First-principles data

Q: What does r2SCAN give for the (La_Hf–V_O) defect complex in m-HfO2 (at the O site with 3 Hf neighbors (average distance 2.08 Å), spin moment 0 μB in the +1 charge state and 1 μB in the 0 charge state)?
A: The offset ΔQ of the potential energy curve minima for charge states +1 and 0 is 3.35 amu^½ Å and the maximum atomic displacement between charge states +1 and 0 is 0.32 Å.

Task: estimate the ωB97M-V//ωB97X-D3(BJ) result for the gas-phase dissociation Nb(NtBu)(NEt2)3⁻ → Nb(NtBu)(NEt2)2⁻ + NEt2 (remark: not checked against measurements).
Answer: ΔE of dissociation at 0 K 3.14 eV

Task: estimate the B2GP-PLYP-D3(BJ)//ωB97X-D3(BJ) result for the gas-phase dissociative electron attachment e⁻ + GeH2Et2 → GeHEt2 + H⁻ (remark: not checked against measurements).
Answer: thermochemical threshold at 0 K 3.03 eV

Q: What does r2SCAN+rVV10 give for the Al(001)/P4mm-BaTiO3(001)/Al(001) junction in short circuit (16 cation planes thick, ending in TiO2 below and BaO above, fcc Al strained to fit the film, abrupt single-domain model, polarized away from the top interface, planes counted from the interface that the polarization points away from) (remark: not checked against measurements; an electrode reconstructed)?
A: The out-of-plane polar displacement of cations relative to anions in cation layer 7 is 0.12 Å, the out-of-plane polar displacement of cations relative to anions in cation layer 8 is 0.13 Å, the out-of-plane polar displacement of cations relative to anions in cation layer 9 is 0.10 Å, the out-of-plane polar displacement of cations relative to anions in cation layer 10 is 0.11 Å, the out-of-plane polar displacement of cations relative to anions in cation layer 11 is 0.07 Å and the out-of-plane polar displacement of cations relative to anions in cation layer 12 is 0.06 Å.

Task: estimate the ωB97X-D3(BJ) result for the transition state of the gas-phase silylation Ru(C2H5)Cp(CO)2 + Si2H6 → Ru(SiH3)Cp(CO)2 + SiH3CH2CH3 (on the S = 0 spin surface).
Answer: bond-breaking Ru···C distance 2.26 Å, bond order (Mayer) of the Ru–C bond undergoing cleavage 0.56, length of the breaking Si–Si bond 2.69 Å, breaking Si···Si Mayer bond order 0.38, Ru···Si separation in the nascent bond 2.45 Å and Mayer bond order of the incipient Ru···Si bond 0.67

Task: estimate the harmonic transition-state theory on optB88-vdW//rev-vdW-DF2 result for the conversion of adsorbed Al(C2H5)2 and adsorbed RuF5 into adsorbed Al(C2H5)2F and adsorbed RuF4 on Al-terminated RuAl(100) (remark: the same calculation in rev-vdW-DF2 missed its lab check on barriers).
Answer: 300 °C reverse rate constant per site at unit coverages, log10(k/s⁻¹) -11.7

Task: estimate the ωB97M-V//ωB97X-D3(BJ) result for the gas-phase dissociation GaMe(NiPr2)⁺ → GaMe + NiPr2⁺ (rearranged) (remark: not checked against measurements).
Answer: ΔE of dissociation at 0 K 1.08 eV

Q: What does ωB97X-D3(BJ) give for the reactant complex of the gas-phase reaction HfCp2Cl2 + SiF(OH)(OSiH3)2 → Hf(OSiF(OSiH3)2)CpCl2 + CpH (singlet; second reactant: a molecular model of a silanol beside a fluoride; surface modeled: silica)?
A: The H–C distance (bond formed in the reaction) is 3.06 Å and the MBO of the H–C bond that forms in the reaction is 0.00.